DFT results

Formula, Symmetry, Theory, Result
Sc5Ni, C2/m, r2SCAN meta-GGA, average partial charge on nickel by Bader partitioning -2.58 e
HfZr3Co2, Fmm2, r2SCAN meta-GGA, average partial charge on hafnium by Bader partitioning 0.78 e; average partial charge on zirconium by Bader partitioning 0.94 e; average partial charge on cobalt by Bader partitioning -1.80 e
Sc4CoNi2, "R-3m, rhombohedral", r2SCAN meta-GGA, average partial charge on scandium by Bader partitioning 1.40 e; average partial charge on cobalt by Bader partitioning -1.43 e; average partial charge on nickel by Bader partitioning -2.08 e
FrNbBr6, "C2/c, monoclinic", r2SCAN+rVV10, average partial charge on francium by Bader partitioning 0.87 e; average partial charge on niobium by Bader partitioning 2.18 e; average partial charge on bromine by Bader partitioning -0.51 e
Ti2NiSb2, "P6_3/mmc, hexagonal", r2SCAN meta-GGA, average partial charge on titanium by Bader partitioning 1.28 e; average partial charge on nickel by Bader partitioning -0.58 e; average partial charge on antimony by Bader partitioning -0.99 e
Li2ZnAt4, "I-42m, tetragonal", r2SCAN+rVV10, average partial charge on lithium by Bader partitioning 0.88 e; average partial charge on zinc by Bader partitioning 0.70 e; average partial charge on astatine by Bader partitioning -0.62 e
Sr2CoWO6, "C2/m, monoclinic", r2SCAN+U, average partial charge on strontium by Bader partitioning 1.64 e; average partial charge on cobalt by Bader partitioning 1.45 e; average partial charge on tungsten by Bader partitioning 3.16 e; average partial charge on oxygen by Bader partitioning -1.32 e
Ba2NiAs2, "C2/m, monoclinic", r2SCAN+rVV10, average partial charge on barium by Bader partitioning 1.25 e; average partial charge on nickel by Bader partitioning -0.22 e; average partial charge on arsenic by Bader partitioning -1.14 e